First-principles data

| crystal | symmetry | system | functional | result |
|---|---|---|---|---|
| NbIrCo4 | F-43m | - | GGA-PBEsol | density of states within about 0.4 eV of the Fermi level 1.351 states/eV per atom; spin polarisation near the Fermi level -46.93 %; largest spin moment on one atom 1.363 μB |
| Ti2IrRhCo2Al2 | P-4m2 | - | HSE | density of states within about 0.4 eV of the Fermi level 0.221 states/eV per atom; spin polarisation near the Fermi level 99.48 %; largest spin moment on one atom 1.571 μB |
| Ta3As | P1 | neutral missing As atom, 32-atom simulation cell | r²SCAN | density of states within about 0.4 eV of the Fermi level 0.608 states/eV per atom |
| La4Sb3O4 | C2 | neutral missing La atom (site 3 of 3), 33-atom simulation cell | MS-PBEl | density of states within about 0.4 eV of the Fermi level 0.243 states/eV per atom |